Computed values

Compound, Space group, System, Method, Remark, Result
"one Hf atom on a perfect, vacancy-free 1H-MoTe₂ ML sheet (freestanding)", -, at its deepest site, r²SCAN+rVV10, -, distance from the sheet's mid-plane 0.00 Å; Bader charge of Hf 1.54 e; Hirshfeld moment of Hf 0.00 μB; net spin moment 0 μB; shortest Hf-Mo distance 2.60 Å; shortest Hf-Te distance 2.71 Å
elementary step HF* → F* + H* on C49-TiSi₂(021) with Si termination (cell axes a < c < b), -, -, RPBE//rev-vdW-DF2, not checked against measurements, reaction energy (each species adsorbed separately) -1.22 eV
the reaction Ti(N(CH3)2)2(NH)Cl* → Ti(N(CH3)2)2(HCl)N* on N/Ti-terminated TiN(100), -, -, RPBE//rev-vdW-DF2, this method puts whole depositions too far uphill, reaction energy (each species adsorbed separately) 4.68 eV
B + Se system (two neutral atoms in free space), -, "lowest electronic state found, relative to the separate atoms", scalar-relativistic MP2, not checked against measurements, interaction energy (0.8 Å apart) 81.38 eV; interaction energy (0.9 Å apart) 51.07 eV; interaction energy (1 Å apart) 30.66 eV; interaction energy (1.1 Å apart) 16.82 eV; interaction energy (1.2 Å apart) 7.679 eV; interaction energy (1.3 Å apart) 1.846 eV
"methylated amorphous SiO2 (a model of SiOCH), with 2.8 Si-CH3 and 1.4 OH per nm², carrying the product of Mo(CO)6 → Mo(CO)5* + CO", -, "H2 adsorbed, 1.45 nm² cell", optB88-vdW//r²SCAN+rVV10, not checked against measurements; one patch of a glass that a learned potential made; the slab may have a lower form, molecular adsorption energy (negative if bound) -0.11 eV
gas-phase ligand exchange Pt(MeCp)(CH3)3 + AlH3 → PtH(CH3)3 + AlH2(MeCp), -, -, ωB97M-V//ωB97X-D3(BJ), -, Eckart tunneling factor at the highest transition state (100 °C) 1; Eckart tunneling factor at the highest transition state (200 °C) 1; Eckart tunneling factor at the highest transition state (300 °C) 1; Eckart tunneling factor at the highest transition state (400 °C) 1
zinc-blende Si₀.₅Ge₀.₅, #216, "C_Si-V_Si, an ordered alloy, net spin 0 μB at charge 0 and 1 μB at charge -1", HISS, the same atoms are lower as another defect; the spin is unsure; such values missed their lab check, "relaxation energy (charge 0, from the geometry of charge -1) 0.14 eV; Huang Rhys factor (charge 0, from the geometry of charge -1) 10; effective phonon energy (charge 0, along the 0/-1 configuration coordinate) 14 meV; relaxation energy (charge -1, from the geometry of charge 0) 0.15 eV; Huang Rhys factor (charge -1, from the geometry of charge 0) 10; effective phonon energy (charge -1, along the 0/-1 configuration coordinate) 15 meV"
antipolar orthorhombic Pbca Hf₀.₅Zr₀.₅O₂ with an aluminum cation fraction of 12.5% and a compensating oxygen-vacancy concentration of 3.12% of O sites, -, "stress-free, one quasi-random Hf14Zr14Al4O62 cell", HSE06 on r²SCAN+rVV10 geometries, not checked against measurements; the polar phase is strongly distorted; a more distorted form of the stress-free polar phase is lower, highest filled level relative to the polar Pca21 phase's (aligned at the anions) 0.08 eV; lowest empty level relative to the polar Pca21 phase's (aligned at the anions) 0.52 eV
Na + Sn system (two neutral atoms in free space), -, lowest electronic state found, scalar-relativistic r²SCAN, -, energy of the next electron configuration found above the lowest (1.5 Å apart) 0.47 eV; energy of the next electron configuration found above the lowest (1.6 Å apart) 0.58 eV; energy of the next electron configuration found above the lowest (1.8 Å apart) 0.87 eV; energy of the next electron configuration found above the lowest (2.4 Å apart) 0.86 eV
Al(CH₃CH(CH₂)CH₃)2I* → Al(CH₃CH(CH₂)CH₃)I* + CH₃CH(CH₂)CH₃* on the Al/Sc-terminated Al₃Sc(111) surface, -, -, harmonic transition-state theory on rev-vdW-DF2, this method missed its lab check on barriers, "log10 of the backward rate constant in s⁻¹ (300 °C, per site at unit coverages) 5.8; log10 of the reaction probability per collision from the gas (300 °C) 0.0"
SiH₃Cl(ads) → SiH₂Cl(ads) + H(ads) on Si-terminated CoSi₂(111), -, -, RPBE//rev-vdW-DF2, DFT didn't follow the whole path, energy of the transition state relative to the gas-phase reactant 0.54 eV
amorphous HfO2 on amorphous InGaZn4O7, -, Ga atom (bonded to 3 O at 1.88 to 1.94 Å and 1 N at 1.90 Å; bonded to the added N; at the interface) at an O vacancy with 2 N in place of 2 O beside it (charge 0; 1.1 Å into the amorphous InGaZn4O7 from the interface) in a stack, r²SCAN ΔSCF on HSE06 geometries, atoms' shifts narrowly missed their lab check; one small model of the interface; includes a wider rearrangement of the stack, core-level Ga 2p binding-energy shift (relative to the mean line inside the amorphous InGaZn4O7 without the defect) -0.60 eV